{"formula": "Mg3Ge2Te6", "sg": "P-31c", "xc": "HSE06 hybrid DFT", "computed band gap [eV]": 1.62}
{"formula": "Zn11SiSb9As", "sg": "P1", "xc": "r2SCAN meta-GGA", "computed band gap [eV]": 0.33}
{"formula": "LiCu2Al4", "sg": "R-3m", "xc": "r2SCAN meta-GGA", "volumetric mass density [g/cm^3]": 4.02, "energy above the convex hull of competing phases [meV/atom]": -13, "D(EF) [per eV per atom]": 0.19}
{"formula": "TaCrGe", "sg": "P-62m", "xc": "r2SCAN, for the best-conducting or the mean polarisation", "remark": "above a zero of ε1 at 0.44 eV that is too damped to count", "first plasmon energy Ep (best-conducting or mean polarisation) [eV]": 20.67}